Crystal  Case  Method  Remark  Nuclear quadrupole interaction constant C_Q(¹¹⁵In) [MHz]
amorphous oxide of In and Zn in the atomic ratio 5:1  In atom (bonded to 5 O at 2.06 to 2.25 Å), pristine structure from quench run 4  LAK on r2SCAN geometries  such values missed their lab check, which had only other elements; a learned potential made the glass  -233